BaRh2GeAs (space group I4mm) by DFT-r2SCAN => V/N 21.6 Å3/atom
YIn(BO3)2 (space group R-3) by r²SCAN+rVV10 => V/N 11.1 Å3/atom